First-principles data

PET-MAD-S 1.6 (machine-learned potential) predicts that PdSn in #194 has a lowest ω_opt(Γ) (< 0 if imaginary) of 107.0 cm-1.

HSE06+D3(BJ) gives Ag2Br6Te in #148 a lowest ω_opt(Γ) (< 0 if imaginary) of 20.30 cm-1.

PET-MAD-S 1.6 (machine-learned potential) gives CdPb3STe3 in #160 a lowest ω_opt(Γ) (< 0 if imaginary) of 32.18 cm-1.

r²SCAN gives Au2KRbSSe in #38 ((001) plane strained biaxially by -1%) a lowest ω_opt(Γ) (< 0 if imaginary) of 30.82 cm-1, an average high-frequency dielectric constant of 4.401 and a polarization-averaged long-wavelength refractive index of 2.098.

GGA-PBEsol gives N3NbTa2 in #8 a lowest ω_opt(Γ) (< 0 if imaginary) of 176.7 cm-1.

PET-OMat-S (machine-learned potential) predicts that Ti3NiRh2 in P4/mmm has a lowest ω_opt(Γ) (< 0 if imaginary) of 69.50 cm-1.

MACE-MPA-0 (machine-learned potential) gives Au4Al2Sn3BiSb2 in I-42m a lowest ω_opt(Γ) (< 0 if imaginary) of 30.65 cm-1.

PET-OMAD-S (machine-learned potential) gives Mo7Ti in #65 a lowest ω_opt(Γ) (< 0 if imaginary) of 171.9 cm-1.

PET-OMat-S (machine-learned potential) predicts that GaPt2Si in #123 has a lowest ω_opt(Γ) (< 0 if imaginary) of 22.44 cm-1.

r²SCAN predicts that Pd4Ru2Sc3Zr3 in #139 ((110) plane strained biaxially by +0.8%) has a lowest ω_opt(Γ) (< 0 if imaginary) of 66.14 cm-1.

r²SCAN gives AcCuOTe in #129 (+2% equibiaxial strain in (001), other strain components zero) a lowest ω_opt(Γ) (< 0 if imaginary) of -29.46 cm-1, an average high-frequency dielectric constant of 7.342 and a polarization-averaged long-wavelength refractive index of 2.710.

HSE predicts that AsBaNi in #187 has a lowest ω_opt(Γ) (< 0 if imaginary) of 96.40 cm-1.

r²SCAN predicts that Ba2O6RuSr in #87 (remark: not the ground state) has a lowest ω_opt(Γ) (< 0 if imaginary) of 42.08 cm-1.

GGA-PBEsol predicts that InPd3 in #221 (+1% strain applied along the [001] axis) has a lowest ω_opt(Γ) (< 0 if imaginary) of 122.3 cm-1.

GGA-PBEsol predicts that Ruddlesden–Popper Cs2CdCl4 in I4/mmm has a lowest ω_opt(Γ) (< 0 if imaginary) of 41.37 cm-1.

GGA-PBEsol predicts that Pb2Se6Sn3Zn in #12 has a lowest ω_opt(Γ) (< 0 if imaginary) of -78.77 cm-1.

GGA-PBEsol predicts that Cs2LiAlF6 in P-3m1 has a lowest ω_opt(Γ) (< 0 if imaginary) of 43.59 cm-1, an average high-frequency dielectric constant of 2.217, a polarization-averaged long-wavelength refractive index of 1.489 and a double refraction (ne − no) of -0.017.

r²SCAN gives Ni3Pd in #139 (in the Pt3Pd lattice) (remark: doubtful: the run may have ended in a false, metastable or unconverged electronic or spin state) a lowest ω_opt(Γ) (< 0 if imaginary) of -275.5 cm-1.

r²SCAN gives Z-phase TaCrN in P4/nmm (-0.5% biaxial strain in the (100) plane) a lowest ω_opt(Γ) (< 0 if imaginary) of 111.9 cm-1.

GGA-PBEsol predicts that AlAsO8SbY in #119 (in the YScSbAsO8 lattice) has a lowest ω_opt(Γ) (< 0 if imaginary) of -220.8 cm-1, an average high-frequency dielectric constant of 4.249, a polarization-averaged long-wavelength refractive index of 2.061 and a double refraction (ne − no) of 0.223.

r²SCAN gives As2HfO8Sr in #164 a lowest ω_opt(Γ) (< 0 if imaginary) of -60.05 cm-1, an average high-frequency dielectric constant of 3.105, a polarization-averaged long-wavelength refractive index of 1.762 and a double refraction (ne − no) of -0.007.

r²SCAN gives Si5C in P-6m2 a lowest ω_opt(Γ) (< 0 if imaginary) of 74.59 cm-1.

r²SCAN gives Br4HgLi2 in #121 (P = 1.5 GPa) a lowest ω_opt(Γ) (< 0 if imaginary) of 42.64 cm-1, an average high-frequency dielectric constant of 3.553, a polarization-averaged long-wavelength refractive index of 1.885 and a double refraction (ne − no) of -0.023.

GGA-PBEsol predicts that Pt5Ta in #12 ((001) plane strained biaxially by +3%) has a lowest ω_opt(Γ) (< 0 if imaginary) of 86.63 cm-1.